Formula, Space group, Method, Remark, Result
orthorhombic ScInTe3, Cmc2_1, r²SCAN+rVV10 with HSE06 band edges, -, p-type doping limit above the VBM -0.22 eV; depth of the n-type pinning level below EC 0.02 eV
SrBi2O4, C2/m, r²SCAN+rVV10 with HSE06 band edges, -, p-type doping limit above the VBM 1.14 eV
tetragonal zinc gallium sulfide, P-42m, r²SCAN with HSE06 band edges, -, p-type doping limit above the VBM 1.14 eV; depth of the n-type pinning level below EC 0.53 eV
cotunnite-type calcium dihydride, -, r²SCAN with HSE06 band edges, -, p-type doping limit above the VBM 2.02 eV; depth of the n-type pinning level below EC -0.17 eV
rhombohedral titanium disulphide, R-3m, r²SCAN+rVV10 with HSE06 band edges, -, p-type doping limit above the VBM 0.13 eV; depth of the n-type pinning level below EC -0.45 eV
scheelite scandium orthovanadate, -, r²SCAN with HSE06 band edges, only lower bounds, p-type doping limit above the VBM 1.58 eV; depth of the n-type pinning level below EC 0.28 eV
rhombohedral MgB9N, R-3m, r²SCAN with HSE06 band edges, -, p-type doping limit above the VBM -0.60 eV; depth of the n-type pinning level below EC 0.00 eV
monoclinic Rb2Bi2(SeO3)3F2, Cm, r²SCAN with HSE06 band edges, -, p-type doping limit above the VBM 1.16 eV